Computed values

Crystal & Space group & Case & Functional & Remark & Result \\
\hline
Mg15Sb & P-6m2 & neutral Mg vacancy (site 5 of 5), 48-atom cell & DFT-r2SCAN & - & mean radial shift ⟨Δr⟩ of the defect's first neighbours (negative if inward) -0.035 angstrom; largest host-atom relaxation distance 0.086 angstrom \\
La$_8$AuZn$_2$ & P$\bar{1}$ & neutral Au antisite on the Zn site, cell size N$_{atoms}$ = 33 & DFT-PBEsol & - & DOS near E$_F$ (about ±0.4 eV) 1.134 states/eV per atom \\
Ta$_2$Ir$_2$AlSb & I$\bar{4}$2d & (110) facet, slab thickness = 10.7 Å & DFT-HSE06 & doubtful: it includes the strain energy of another functional's geometry & surface energy 2.47 J/m² \\
Ba$_3$LaAg$_4$ & P4/mmm & (110) facet, slab thickness = 8.3 Å & DFT-HSE06 & - & calculated energy band gap 0.00 eV \\
Sc3Fe8Ga & Cm & - & GAM & - & DOS near E$_F$ (about ±0.4 eV) 0.948 states/eV per atom; spin polarization near the Fermi level -51.68 %; maximum spin magnetic moment on a single atom 2.498 μ_B \\
SrMg4Ge3 & P4/mmm & neutral Mg vacancy, 32-atom cell, from the pure elements & DFT-PBEsol & - & energy of formation 1.12 eV \\
AuCu$_2$GeTe$_4$ & I$\bar{4}$2m & - & DFT (LDA) & - & DOS near E$_F$ (about ±0.4 eV) 0.428 states/eV per atom \\
Hg$_4$SiSe$_6$ & Cc & substitutional Bi on the Si site, 1/4 substitution & PET-OMat-S (machine-learned potential) & - & ΔE$_{sub}$ 1.80 eV \\